At the PBEsol level, a neutral vacant Ta site in Ta2CSi (P63/mmc) (32-atom cell, from the pure elements) shows a formation energy of 3.66 eV.